Calculated properties

α-quartz SiO2 (space group P3221), fluorine substituting for oxygen neighboring phosphorus substituting for silicon, charge -1, spin 1/2, about C1 symmetry, nucleus: O with 2 Si at 1.59 to 1.71 Å, 2.98 Å from the atom with the most spin
functional: HSE06 hybrid DFT
remark: this charge is never the stable one
a_iso(¹⁷O): -58.8 MHz
¹⁷O dipolar hyperfine coupling T (A∥ = a_iso + 2T): -3.08 MHz
CQ(¹⁷O): -5.66 MHz
asymmetry of the EFG tensor: 0.04
Voronoi atomic spin population ρ: 0.028 electrons
net s-electron spin within the atom's projector augmented-wave sphere: 0.006 electrons

baddeleyite-type HfO2, gold in an interstitial position, charge 0, spin 1/2, about C1 symmetry, nucleus: O with 3 Hf at 2.08 to 2.12 Å, 2.65 Å from the atom with the most spin
functional: PBEsol on HSE06 geometries
remark: this charge is never the stable one
a_iso(¹⁷O): -14.9 MHz
¹⁷O dipolar hyperfine coupling T (A∥ = a_iso + 2T): -4.58 MHz
CQ(¹⁷O): 1.07 MHz
Voronoi atomic spin population ρ: 0.036 electrons